We ran rev-vdW-DF2 on an adlayer of MoCp on Si-terminated hexagonal MoSi2(10-11) (surface cell area 1.07 nm²) (remark: not checked against measurements; the surface itself rearranges; may be far too high, as forms that rebuild the surface were set aside) and found that its average formation energy per adsorbate with respect to solid Mo, CH₄ gas and H₂ gas, 5.6 adsorbates/nm² is 5.79 eV.